| formula | method | remark | intrinsic forward barrier from the minimum immediately before the transition state [eV] | reverse activation barrier from the local minimum immediately after the transition state [eV] |
|---|---|---|---|---|
| reaction Zr(C2H5)F3* → ZrF3* + C2H5* on D023-ZrAl3(110) | non-spin-polarized r2SCAN+rVV10//rev-vdW-DF2 | the same calculation in rev-vdW-DF2 missed its lab check; these minima needn't be the lowest | 1.012 | 0.361 |
| reaction H2O* + O* → 2 OH* on NiSi(010) | non-spin-polarized r2SCAN+rVV10//rev-vdW-DF2 in VASP | the same calculation in rev-vdW-DF2 missed its lab check; these minima needn't be the lowest | 0.119 | 0.981 |